At the RPBE level, Mo segregated at the Σ3 (112)[1-10] symmetric tilt grain boundary in fcc Rh (solute coverage of one atom per 0.71 nm²) (remark: the same calculation in r2SCAN missed its lab check) shows an energy change on moving the solute from a substitutional site in bulk Rh to the most stable segregation site of 0.05 eV.